With PBEsol, we obtain for a single Ru adatom on Cu(100) with Co in a quarter of its top layer (remark: not checked against measurements; a lower route may have been missed; the added element's arrangement is assumed) an Ed (hopping, easiest direction) of 1.558 eV and an adatom–surface atom exchange barrier, Eex of 0.610 eV.